Simulation summary

rev-vdW-DF2 run on transition state for diffusion of O into the Si-terminated C54-TiSi2(111) surface, axes a < b < c, the most weakly bound atom of an adsorbed layer of 10.3 O atoms/nm² (7 per cell), with the others left on the surface, between its most stable site up to 2.15 Å deep and that 2.15 to 4.3 Å deep (remark: the clean surface is partly reconstructed) finished: largest displacement of a host atom (in the cell, from all its O atoms together) = 1.12 Å, strain energy of the host lattice (in the cell, from all its O atoms together) = 4.53 eV
rev-vdW-DF2 run on atomic O on the Al/Co-terminated CoAl(110) surface, 1.5 O atoms/nm², most stable site finished: largest displacement of a host atom = 0.10 Å, strain energy of the host lattice = 0.10 eV
rev-vdW-DF2 run on subsurface F interstitial in IrAl(110) (Al/Ir termination), F coverage of 2.0 atoms/nm², most favorable site 2.15 to 4.3 Å beneath the surface finished: largest displacement of a host atom = 0.50 Å, strain energy of the host lattice = 2.75 eV
rev-vdW-DF2 run on TS geometry for migration of atomic carbon into the RuAl(100) surface terminated by Al, 1.4 carbon atoms nm⁻², on the path linking the energetically preferred shallow (≤ 2.15 Å) and deeper (2.15–4.3 Å) subsurface positions finished: largest displacement of a host atom = 0.90 Å, strain energy of the host lattice = 2.51 eV
rev-vdW-DF2 run on O adsorbed on Ni/Si-terminated NiSi(111), axes b < a < c, 1.3 O atoms/nm², most stable site finished: largest displacement of a host atom = 0.12 Å, strain energy of the host lattice = 0.09 eV
rev-vdW-DF2 run on interstitial C atom beneath the PtSi(011) surface with Si termination, axes b < a < c, 1.3 C atoms/nm², most stable site up to 2.37 Å deep (remark: a host atom moved far off its site) finished: largest displacement of a host atom = 1.38 Å, strain energy of the host lattice = 2.76 eV
rev-vdW-DF2 run on Cl(ads) on the Cu (110) facet, 1.8 chlorine atoms per square nanometre, energetically most favourable site finished: largest displacement of a host atom = 0.14 Å, strain energy of the host lattice = 0.07 eV
rev-vdW-DF2 run on transition state for diffusion of H into the Ru/Si-terminated CsCl-type RuSi(110) surface, H coverage 1.4 atoms/nm², between the most stable surface site and the most stable subsurface site up to 2.15 Å deep finished: largest displacement of a host atom = 0.42 Å, strain energy of the host lattice = 0.44 eV
rev-vdW-DF2 run on atomic H on the Al-terminated γ-TiAl(110) surface, indices of the four-atom cell, 1.5 H atoms/nm², most stable site finished: largest displacement of a host atom = 0.12 Å, strain energy of the host lattice = 0.05 eV
rev-vdW-DF2 run on subsurface F interstitial in Al3Sc(111) (Al/Sc termination), adsorbate density 4.6 F nm⁻² (4/cell), lowest-energy subsurface position of the weakest-bound atom for depths down to 2.15 Å, remaining adsorbates on the surface (remark: metastable, as a structure with another adatom moved lies lower) finished: largest displacement of a host atom (in the cell, from all its F atoms together) = 0.91 Å, strain energy of the host lattice (in the cell, from all its F atoms together) = 1.50 eV
rev-vdW-DF2 run on adatom of silicon on the Al3Ta(110) surface terminated by aluminum atoms, 1.4 silicon atoms per square nanometre, energetically most favourable site (remark: metastable, as a structure with a displaced host atom lies lower) finished: largest displacement of a host atom = 0.35 Å, strain energy of the host lattice = 0.36 eV
rev-vdW-DF2 run on Rh(111) with subsurface interstitial S, S coverage of 1.8 atoms/nm², most favorable site 2.15 to 4.3 Å beneath the surface finished: largest displacement of a host atom = 0.35 Å, strain energy of the host lattice = 2.37 eV
rev-vdW-DF2 run on subsurface interstitial H under the ferromagnetic Ni(111) surface, H coverage of 2.1 atoms/nm², most favorable site 2.15 to 4.3 Å beneath the surface finished: largest displacement of a host atom = 0.05 Å, strain energy of the host lattice = 0.07 eV
rev-vdW-DF2 run on the transition state for diffusion of N into the Al-terminated θ-CuAl2(001) surface, 1.4 N atoms/nm², between its most stable site up to 2.15 Å deep and that 2.15 to 5 Å deep finished: largest displacement of a host atom = 0.49 Å, strain energy of the host lattice = 0.81 eV
rev-vdW-DF2 run on atomic H on the Si-terminated tetragonal WSi2(112) surface, hydrogen overlayer of 9.7 atoms/nm² (8 per cell), most loosely bound atom at its most stable binding site, others left adsorbed finished: largest displacement of a host atom (in the cell, from all its H atoms together) = 0.40 Å, strain energy of the host lattice (in the cell, from all its H atoms together) = 0.33 eV
rev-vdW-DF2 run on interstitial F atom beneath the CoSi2(111) surface with Si termination, adsorbate density 10.1 F nm⁻² (5/cell), lowest-energy subsurface position of the weakest-bound atom for depths down to 2.58 Å, remaining adsorbates on the surface (remark: a whole plane shifted sideways, so it may depend on the slab's size; metastable, as a structure with a displaced host atom lies lower) finished: largest displacement of a host atom (in the cell, from all its F atoms together) = 1.37 Å, strain energy of the host lattice (in the cell, from all its F atoms together) = 3.84 eV